First-principles data

| Compound | Symmetry | Case | Method | Remark | Result |
|---|---|---|---|---|---|
| Pt$_{2}$RhSc | P4/mmm, #123 | - | optB88-vdW | - | E$_{form}$ -0.98 eV per atom |
| MoTiNb$_{2}$ | Fm$\bar{3}$m, #225 | lattice fixed to that of Nb$_{2}$WMo | r2SCAN | - | mean nearest-neighbour (NN) spacing 2.792 Å; Ti-site bond length averaged over the 8 nearest neighbours 2.792 Å |
| Hf$_{2}$GeN | P6$_{3}$/mmc, #194 | - | SevenNet-0 (machine-learned potential) | - | stiffness matrix element C44 57.14 GPa; Poisson's ratio (Hill) 0.335; longitudinal wave velocity of the polycrystalline aggregate 4.060 km/s; isotropic aggregate V$_{S}$ 2.024 km/s; Debye temperature Θ$_{D}$ from the average sound velocity 271.4 K |
| Ga$_{3}$AuSc$_{2}$ | P3m1, #156 | - | r2SCAN | without LO-TO splitting | ω$_{max}$(Γ) 246 cm^-1 |
| TaKF$_{6}$ | P4$_{2}$/mcm, #132 | lattice fixed to that of AgTaF$_{6}$ | evGW0@PBEsol | - | calculated E$_{gap}$ 11.65 eV |
| Ge3Te4 | R-3m | on the lattice of Sn3Te4 | N12 | - | D(E) averaged from about 0.2 eV below to about 0.2 eV above E$_{F}$ 0.723 states/eV per atom |
| ordered Cs0.5RbK0.5S | P-4m2, No. 115 | ε = +3.6% along [100], all other strain components zero | HSE06 | - | calculated E$_{gap}$ 2.78 eV |
| LiFeBa$_{2}$ | R3m, #160 | - | PBEsol | not the ground state | magnetic moment per atom 0.53 μ_B/atom |